Computed values

ωB97X-D3(BJ) predicts that gaseous TiCl4(AsH3)⁻ (doublet, anion of: (arsine)tetrachlorotitanium) has a Hirshfeld spin population on the arsine ligand of 0.01.